First-principles data

HfTiZr2O8 (C222)
functional: vdW-DF-cx
remark: doubtful: the cell and its end members may not have kept one structure
energy of mixing ΔE_mix (reference states: HfZrO4 and TiZrO4, both in space group I-4m2): 4.094 meV/atom